Simulation summary

At the RPBE on rescaled PBEsol geometries level, adsorbed atomic O on the (111) surface of Cu [Fm-3m] (unreconstructed, with the B step (close-packed, with a triangular microfacet), on the vicinal (332) surface with terraces 11.7 Å wide, one O per 7.6 Å of step, with O in the terrace's middle, in an hcp hollow, bonded to 3 Cu of the terrace) (remark: not checked against measurements) shows an energy relative to the most stable terrace site of 0.08 eV.